| crystal | space group | system | functional | result |
|---|---|---|---|---|
| triclinic ReMo3O12 | P1 | - | r²SCAN+U | ΔHf -1.88 eV/atom |
| orthorhombic dicesium disulfide | Immm | - | HSE06 | calculated bandgap 2.70 eV |
| trigonal InY4N5 | P3m1 | - | r²SCAN | atomic volume 14.8 Å³/atom |
| trigonal AuSbTeSe | P3m1 | - | r²SCAN+rVV10 | atomic volume 28.1 Å³/atom |
| Cr2CN | P63/mmc | (20-21) surface | r²SCAN | γ_surf 1.98 J/m2 |
| orthorhombic ScMn2LiRb3F11 | Fmmm | - | r²SCAN+U | net magnetization 0.00 Bohr magnetons per atom |
| (111)-oriented orthorhombic NbSi surface | Cmcm | - | r²SCAN | γ_surf 1.40 J/m2 |
| triclinic NbTiMg2O5N | P1 | - | r²SCAN | shear modulus 87 GPa; Young's modulus E 222 GPa |